Computed values

Crystal & Symmetry & System & Functional & Remark & Result \\
\hline
HfTaVTe$_{6}$ & P3m1 & - & optB88-vdW & - & average DOS within approximately ±0.2 eV of the Fermi level 0.613 states/eV per atom; spin polarization near E$_{F}$ 35.78 %; maximum site-projected spin moment 1.550 Bohr magnetons \\
fluorite-type Al$_{2}$Pt & - & - & r2SCAN meta-GGA & - & average DOS within approximately ±0.2 eV of the Fermi level 0.378 states/eV per atom; mean Fermi speed 10.34 10⁵ m/s; G$_{H}$ 44.59 GPa; Hill Young's modulus E$_{H}$ 121.2 GPa; C$_{11}$ 193.0 GPa; C$_{12}$ 118.5 GPa \\
GeSi$_{3}$C$_{4}$ & Pmm2 & at 2 GPa & DFT-LDA & - & average DOS within approximately ±0.2 eV of the Fermi level 0.180 states/eV per atom \\
Si3C & P-4m2 & +2.4% biaxial strain in the (001) plane & r2SCAN+D3(BJ) & - & average DOS within approximately ±0.2 eV of the Fermi level 0.054 states/eV per atom \\
dhcp aluminum & - & - & r2SCAN+rVV10 & - & average DOS within approximately ±0.2 eV of the Fermi level 0.360 states/eV per atom; ΔE vs. FCC 16.34 meV atom⁻¹ \\
fluorite-type Al$_{2}$Cu & Fm$\bar{3}$m & at 10 GPa & r2SCAN meta-GGA & - & average DOS within approximately ±0.2 eV of the Fermi level 0.258 states/eV per atom; mean Fermi speed 11.96 10⁵ m/s \\
FeCo$_{2}$Ga & Cmmm & +3% biaxial strain in the (001) plane, other dimensions held & GGA-PBEsol & doubtful & average DOS within approximately ±0.2 eV of the Fermi level 0.351 states/eV per atom; spin polarization near E$_{F}$ 32.07 % \\
WReS$_{3}$Te & P3m1 & - & r2SCAN meta-GGA & - & average DOS within approximately ±0.2 eV of the Fermi level 0.410 states/eV per atom \\
RuCuAl4 & P4/mmm & +2% biaxial strain in the (001) plane & rSCAN & - & average DOS within approximately ±0.2 eV of the Fermi level 0.329 states/eV per atom \\
Pt$_{3}$Se$_{2}$Te$_{4}$ & C2/m & C2/m order with 50% unlike pairs & DFT-LDA & - & average DOS within approximately ±0.2 eV of the Fermi level 0.327 states/eV per atom \\
LaIrSi$_{3}$ & I4mm & - & DFT-LDA & - & average DOS within approximately ±0.2 eV of the Fermi level 0.326 states/eV per atom \\
Hf$_{3}$Nb$_{2}$N$_{5}$ & R$\bar{3}$m & - & GGA-PBEsol & - & average DOS within approximately ±0.2 eV of the Fermi level 0.357 states/eV per atom \\